Simulation summary

Q: What does PBEsol give for a B20 MnSi(001) slab (9.0 Å film)?
A: The D(E) averaged from about 0.2 eV below to about 0.2 eV above E$_{F}$ is 0.564 states/eV per atom, the spin polarisation of the electronic states near the Fermi level is -36.30 % and the maximum site-projected spin moment is 2.568 μ_B.

Task: estimate the PBE result for a neutral O-site vacancy (next to 1 Ti) in tetragonal perovskite TiBaO$_{3}$ (30-atom cell).
Answer: average nearest-neighbor outward relaxation at the defect site 0.420 Å and maximum displacement of a host atom from its unrelaxed position 0.420 Å

Task: estimate the MACE-MPA-0+D3(BJ) (machine-learned potential) result for trigonal AlScYN$_{3}$ (P3m1, #156).
Answer: volume 11.2 Å^3/atom

Q: What does r2SCAN give for a tetragonal Bi$_{2}$MgO$_{6}$(100) slab (P4$_{2}$/mnm, #136) (4.9 Å film)?
A: The surface energy γ is 1.16 J/m².

Task: estimate the RPBE result for the (11-20) surface of InBP2 (R3m) (3.7 Å film).
Answer: E$_{vac}$ − E$_{CBM}$ 4.07 eV

Task: estimate the HSEsol result for rhombohedral PbAs$_{2}$Se$_{2}$Te$_{2}$ (R$\bar{3}$m, #166).
Answer: theoretical min. direct gap 0.489 eV

Task: estimate the r2SCAN result for a neutral Se-site vacancy in a sheet of GaSe (36-atom cell, Ga-rich).
Answer: formation energy 1.79 eV

Q: What does PBEsol give for rhombohedral Mg$_{3}$TeO$_{6}$ (R$\bar{3}$, #148)?
A: The volume is 11.1 Å^3/atom.

Task: estimate the PBE+D3(BJ) result for a layered α-AlLiO$_{2}$(11$\bar{2}$0) slab (5.6 Å film).
Answer: theoretical energy gap 3.55 eV

Task: estimate the LDA result for neutral Al on the Co site in tetragonal AlCo$_{2}$Nb (P4/mmm, #123) (32-atom cell, from the pure elements) (remark: doubtful: it includes the strain energy of another functional's geometry).
Answer: formation energy 0.11 eV

Q: What does PBE give for a Cu-on-Pd substitution in monoclinic AgAuNiPd (Cm, #8) (16.7% Cu)?
A: The total magnetization of the cell is 2.105 μ_B and the maximum site-projected spin moment is 0.425 μ_B.

Task: estimate the PBEsol result for a Cu-on-Mg substitution in rhombohedral SnMgAs$_{2}$ (R3m, #160) (1 in 7).
Answer: substitutional energy 1.32 eV

Q: What does PET-MAD-S 1.6 (machine-learned potential) give for an orthorhombic VNbP$_{2}$(010) slab (Imm2, #44) (6.6 Å film)?
A: The surface energy γ is 2.39 J/m².

Q: What does PBEsol give for a monoclinic Al$_{2}$GaInP$_{4}$(010) slab (Cm, #8) (7.9 Å film)?
A: The VBM depth below vacuum is 5.56 eV.

Task: estimate the PET-OMat-S (machine-learned potential) result for trigonal Sn$_{3}$Si$_{8}$Ge (P31m, #157).
Answer: polycrystalline longitudinal elastic wave velocity v$_{l}$ 5.647 km/s, transverse wave speed c$_{T}$ in a polycrystalline solid 3.319 km/s and Debye temperature (elastic) 378.4 K

Task: estimate the PBEsol result for a monoclinic Mo$_{3}$W$_{2}$Ta$_{2}$(110) slab (C2/m, #12) (8.7 Å film).
Answer: surface energy γ 3.54 J/m²